Calculated properties

crystal & space group & case & functional & remark & result \\
\hline
amorphous In-Zn-O with In:Zn = 5:1 & - & O atom (bonded to 4 In at 2.13 to 2.23 Å) (the lower in coupling of 2 such), defect-free, quenched sample 3 & r²SCAN & such values missed their lab check; a learned potential made the glass; the sign means little, as η is near 1 & ¹⁷O quadrupolar coupling constant C_Q -1.79 MHz; asymmetry parameter of the nuclear quadrupole interaction 1 \\
HfO2 & Pca21 & Ti on Hf's site, charge +2, spin 1, about C1 symmetry, nucleus: Hf with 7 O at 2.10 to 2.22 Å, 3.26 Å from the atom with the most spin & r2SCAN on HSE06 geometries & a lower, rearranged state exists; the electron may be partly the host's own & local spin population from Voronoi analysis -0.009 electrons \\
wurtzite GaN & P63mc & Ca on Ga's site next to a vacancy of Ga, net spin 2 μB at charge +2 and 1 μB at charge +1 & r2SCAN + one-dimensional multiphonon theory with HSE06 coupling & the same atoms are lower as another defect; one charge would lose its carrier to a band; such values missed their lab check badly, and real capture can be far faster & direct multiphonon hole capture cross-section at 300 K, charge state +1 8e-21 cm² \\
cleavage of adsorbed RuCl₂(CO)₃ to adsorbed RuCl(CO)₃ plus adsorbed Cl on Ru/Si-terminated CsCl-type RuSi(110) precovered to 16.5 Ru per nm² & - & 0.97 nm² cell & harmonic transition-state theory on RPBE//rev-vdW-DF2 & the program warned about an electronic state; an adsorbed state may be short-lived; it may split as it lands; no saddle, as the path falls straight to the products; may be too fast, as any rise to the separated fragments isn't counted; further bonds break past the saddle & log₁₀ of the forward rate constant k$_{f}$ (s⁻¹) at 200 °C 11.1; log₁₀ of the forward rate constant k$_{f}$ (s⁻¹) at 300 °C 11.3; log₁₀ of the forward rate constant k$_{f}$ (s⁻¹) at 400 °C 11.4 \\
OCHCH$_{2}$CO* → CHCH$_{2}$CO* + O* on Ir(100) & - & - & rev-vdW-DF2 & not checked against measurements & reaction energy with each species adsorbed separately -0.18 eV \\
bare α-Al$_{2}$O$_{3}$ (0001) substrate & - & surface Al atom (bonded to 3 O, and to N of the adsorbate; 0.3 Å above the adsorbate-free surface's top heavy atom) beside intact adsorbed HNEtMe, coverage 0.73 per nm² & r2SCAN ΔSCF on r2SCAN+rVV10 geometries & its calibration, in a metal, may not carry over & Al 2p3/2 BE (vs. E$_{vac}$ of the adsorbate-free surface, one-point calibration to experiment) 78.20 eV \\
OH-functionalized amorphous SiO$_{2}$ at 4.1 OH/nm² & - & etch step (*O)2SiF2 + HCl(g) + NH3(g) → (*O)SiClF2 + *OH + NH3(g) (HCl breaking the Si-O back bond, with NH3 as the proton's relay; once the site has reacted with 1 HF), at the Si that starts bonded to F at 1.57, F at 1.58, O at 1.60 and O at 1.61 Å, whose 1.61 Å bond breaks, 1.45 nm² cell & r2SCAN+rVV10 & this method missed its lab check on barriers; a higher saddle may lie on the way; a proton is already shared or passed in the adsorbed state; one patch of a glass that a learned potential made; one site of one small amorphous model; the saddle covers only a later part of the step; the surface is metastable, as it has a lower form & energy barrier from the adsorbed reactants to the transition state 1.37 eV; maximum energy increase from any state to any later state along the reaction path, counting desorption 1.97 eV \\
amorphous In-Ga-O with In:Ga = 3:1 & - & O atom (bonded to 2 In and 1 Ga; 2.52 Å from the defect) at interstitial H (charge -1; as a hydroxyl; nearest metals Ga at 2.3 Å, In at 2.4 Å, Ga at 2.6 Å, In at 2.6 Å and In at 3.4 Å) & r²SCAN & such values missed their lab check; a learned potential made the glass; it may ionize in a larger cell; metals trap two of the electrons, and in HSE06 such forms are almost never as stable as charge +1 & ¹⁷O quadrupolar coupling constant C_Q 5.72 MHz; asymmetry parameter of the nuclear quadrupole interaction 0.29 \\